| crystal | space group | theory | result |
|---|---|---|---|
| SrMg₂InSi | I4mm | DFT-r2SCAN | states at the Fermi level per eV per atom of its element (Sr 4d) 0.27; states at the Fermi level per eV per atom of its element (In 5s) 0.024; states at the Fermi level per eV per atom of its element (In 5p) 0.54; states at the Fermi level per eV per atom of its element (Si 3p) 0.14 |
| Sr₂Ag₂Sn | P4/mbm | DFT-r2SCAN | states at the Fermi level per eV per atom of its element (Sr 4d) 0.40; states at the Fermi level per eV per atom of its element (Ag 4d) 0.026; states at the Fermi level per eV per atom of its element (Sn 5s) 0.031; states at the Fermi level per eV per atom of its element (Sn 5p) 0.62 |